formula; symmetry; case; method; remark; result
orthorhombic Pt4AuCuSn2; Amm2; on the lattice of Ni4AuCuSn2; hybrid DFT (HSE06); -; theoretical energy band gap 0.00 eV
monoclinic CuAl3; C2/m; -; HSE12s+SOC; -; cell volume per atom 15.2 Å³/atom
trigonal ordered TiTa0.5Nb1.5; P3m1; -; MACE-MPA-0 (machine-learned potential); -; cell volume per atom 17.9 Å³/atom
hexagonal TaTi3C2N2; P-6m2; -; LDA (VWN); -; DOS within ~0.2 eV of EF 0.392 states/eV per atom
tetragonal ordered Mg0.2Cd0.8Te; I-4; -; DFT (r2SCAN); -; ΔHf -0.66 eV per atom
tetragonal Cs2HgGeSe4; I-42m; -; hybrid DFT (HSE06); -; ΔHf -0.80 eV per atom
rhombohedral CdSiS3; R-3; on the lattice of ZnSiS3; HSE06+D3; without LO-TO splitting; highest-frequency Γ mode without LO–TO splitting 500 cm^-1
tetragonal V5Co; P4/mmm; -; DFT-PBEsol; -; cell volume per atom 12.4 Å³/atom
rhombohedral In2Al3As3P2; R3m; +0.5% biaxial strain in the (0001) plane; GFN1-xTB (tight binding); -; "ΔE vs. the undeformed cell 0.395 meV/atom; half-trace of the in-plane stress tensor (compression negative) 0.598 GPa"
ScHfZnSn; P4mm; -; WC; -; "DOS within ~0.2 eV of EF 1.041 states/eV per atom; ⟨vF⟩ 2.494 10⁵ m/s"
hexagonal ZrAuZn4; P6/mmm; -; DFT (r2SCAN); -; ρλ along the c-axis 8.855 10⁻¹⁶ Ω m²
tetragonal CsRb2MnO4; I-4; -; DFT (r2SCAN); without LO-TO splitting; highest-frequency Γ mode without LO–TO splitting 799 cm^-1